monoclinic Ru$_2$TiHfO$_8$ in P2/m; RPBE; DOS within ~0.4 eV of E$_F$: 0.652 states/eV per atom
rhombohedral FeCo in R$\bar{3}$m; GGA-PBE; DOS within ~0.4 eV of E$_F$: 1.162 states/eV per atom; spin polarization near the Fermi level: -46.67 %; maximum spin magnetic moment on a single atom: 2.550 Bohr magnetons; vs measured: FeCo (Pm-3m): ordered moment = 2.9 μB (for Fe, ordered alloy, neutron diffraction and magnetometer)
rhombohedral WTa$_2$HfC$_4$ in R3m, -1% biaxial strain in the (0001) plane; GGA-PBEsol; DOS within ~0.4 eV of E$_F$: 0.301 states/eV per atom; energy relative to the unstrained structure: 4.569 meV per atom; half-trace of the in-plane stress tensor (compression negative): -6.579 GPa
TaSi2C3 in P3m1, -0.8% biaxial strain in the (0001) plane; r²SCAN; DOS within ~0.4 eV of E$_F$: 0.194 states/eV per atom; energy relative to the unstrained structure: 2.355 meV per atom; half-trace of the in-plane stress tensor (compression negative): -3.899 GPa
La4MnFe3Si4 in P-4m2; GGA-PBE; DOS within ~0.4 eV of E$_F$: 0.909 states/eV per atom; spin polarization near the Fermi level: -18.45 %; maximum spin magnetic moment on a single atom: 2.777 Bohr magnetons
YBCO (YBa2Cu3O7), -1.5% biaxial strain in the (010) plane; LDA; DOS within ~0.4 eV of E$_F$: 0.351 states/eV per atom
orthorhombic Ti$_2$MoZrO$_8$ in C222; revPBE; DOS within ~0.4 eV of E$_F$: 0.353 states/eV per atom; spin polarization near the Fermi level: 76.77 %; maximum spin magnetic moment on a single atom: 1.242 Bohr magnetons
tetragonal TlNa in I4$_1$/amd; PBE+D3; DOS within ~0.4 eV of E$_F$: 0.396 states/eV per atom
monoclinic PdCoRu$_2$Si$_8$ in P2/m; GGA-PBE; DOS within ~0.4 eV of E$_F$: 0.403 states/eV per atom
monoclinic TiZrGe$_2$Si$_2$ in P2, -1% biaxial strain in the (001) plane; GGA-PBE; DOS within ~0.4 eV of E$_F$: 0.374 states/eV per atom; energy relative to the unstrained structure: 2.881 meV per atom; half-trace of the in-plane stress tensor (compression negative): -2.694 GPa
orthorhombic NbTaS$_5$ in Imma, at 2 GPa; GGA-PBE (remark: doubtful: the average over energy may be far from the value at the Fermi level itself, and can even change the other way); DOS within ~0.4 eV of E$_F$: 0.419 states/eV per atom
orthorhombic V$_2$TiHfO$_8$ in Cmm2, +2% biaxial strain in the (010) plane; r²SCAN; DOS within ~0.4 eV of E$_F$: 0.319 states/eV per atom; spin polarization near the Fermi level: 99.96 %; maximum spin magnetic moment on a single atom: 1.201 Bohr magnetons; energy relative to the unstrained structure: 25.26 meV per atom; half-trace of the in-plane stress tensor (compression negative): 11.46 GPa